Calculated properties

compound; symmetry; system; theory; result
FePdPt2; P4/mmm; +0.75% uniaxial strain along [110]; PET-OMat-S (machine-learned potential); "ΔE vs. the undeformed cell 0.573 meV atom⁻¹; uniaxial stress (tension positive) 1.599 GPa"
Cd4SSeTe2; R3m; -1% biaxial strain in the (0001) plane; Stillinger-Weber (force field); "ΔE vs. the undeformed cell 1.731 meV atom⁻¹; average in-plane stress (σxx + σyy)/2 (tensile > 0) -0.932 GPa"
rhombohedral Ga2Al5As2Sb5; No. 160; uniaxially strained by +1.2% along [0001]; r2SCAN; "ΔE vs. the undeformed cell 1.343 meV atom⁻¹; uniaxial stress (tension positive) 1.310 GPa"
B19 MoIr; Pmma; -2% uniaxial strain along [001]; MACE-MPA-0 (machine-learned potential); "ΔE vs. the undeformed cell 9.623 meV atom⁻¹; uniaxial stress (tension positive) -10.49 GPa"
cubic nickel silver nitride (Ni3AgN); No. 221; +3% (001) biaxial strain; PET-OMat-S (machine-learned potential); "ΔE vs. the undeformed cell 16.88 meV atom⁻¹; average in-plane stress (σxx + σyy)/2 (tensile > 0) 7.668 GPa"
Mg2CdZn3O6; P3m1; +1.6% biaxial strain in the (10-10) plane; PBEsol; "ΔE vs. the undeformed cell 4.502 meV atom⁻¹; average in-plane stress (σxx + σyy)/2 (tensile > 0) 4.340 GPa"
tetragonal intermetallic Ir3Ga2Al; No. 123; +0.75% (001) biaxial strain; LDA; "ΔE vs. the undeformed cell 1.789 meV atom⁻¹; average in-plane stress (σxx + σyy)/2 (tensile > 0) 2.654 GPa"
cubic intermetallic ZrPdSn; No. 216; +1% (111) biaxial strain; PBEsol; "ΔE vs. the undeformed cell 2.936 meV atom⁻¹; average in-plane stress (σxx + σyy)/2 (tensile > 0) 2.357 GPa"
rhombohedral GaAlB3N5; No. 160; +0.75% (0001) biaxial strain; MS0; "ΔE vs. the undeformed cell 1.252 meV atom⁻¹; average in-plane stress (σxx + σyy)/2 (tensile > 0) 4.530 GPa"
tetragonal ordered Ga0.5Al0.5N; No. 115; -0.8% (001) biaxial strain; LDA; "ΔE vs. the undeformed cell 1.354 meV atom⁻¹; average in-plane stress (σxx + σyy)/2 (tensile > 0) -2.256 GPa"
thortveitite-type In2Si2O7; -; uniaxially strained by -2% along [001]; PET-MAD-S 1.6 (machine-learned potential); "ΔE vs. the undeformed cell 2.201 meV atom⁻¹; uniaxial stress (tension positive) -2.880 GPa"
rhombohedral ordered Cd0.4Zn0.6S0.4Te0.6; No. 160; +1.6% (0001) biaxial strain; Stillinger-Weber (force field); "ΔE vs. the undeformed cell 4.756 meV atom⁻¹; average in-plane stress (σxx + σyy)/2 (tensile > 0) 1.703 GPa"
Ga3PAs2; I-4m2; +2.4% biaxial strain in the (001) plane, other dimensions held; PBEsol; "ΔE vs. the undeformed cell 11.97 meV atom⁻¹; average in-plane stress (σxx + σyy)/2 (tensile > 0) 3.649 GPa"
SrLa2S2F4; I4/mmm; +1% biaxial strain in the (001) plane, other dimensions held; r²SCAN+rVV10; "ΔE vs. the undeformed cell 2.413 meV atom⁻¹; average in-plane stress (σxx + σyy)/2 (tensile > 0) 2.110 GPa"
Cd2Hg3Te5; R3m; -1% biaxial strain in the (0001) plane; SevenNet-l3i5 (machine-learned potential); "ΔE vs. the undeformed cell 1.443 meV atom⁻¹; average in-plane stress (σxx + σyy)/2 (tensile > 0) -0.636 GPa"
tetragonal Si3Ge2Sn; No. 119; uniaxially strained by -2.4% along [001]; r2SCAN; "ΔE vs. the undeformed cell 4.374 meV atom⁻¹; uniaxial stress (tension positive) -2.422 GPa"